DFT results

CsAgMnSe₂ [I4̄m2] was studied in r²SCAN+rVV10, where its CBM effective mass equals 0.29 m0.

Within r²SCAN+rVV10, Cs₄GeSe₄ [P4₂/nmc] is found to have a CBM effective mass of 0.98 m0.

Within r²SCAN+rVV10, C₂H₅O₃Re [P2₁/c] is found to have a CBM effective mass of 15.00 m0.

Within r2SCAN, Na₂AuF₈ [C2/m] is found to have a CBM effective mass of 3.00 m0.